Calculated properties

cubic Ba₃RhBi (Pm3̄m, cubic) by HSE06 → calculated bandgap 0.00 eV
orthorhombic CsNa₂BS₃ (Pmmn, orthorhombic) by HSE06 → calculated bandgap 3.47 eV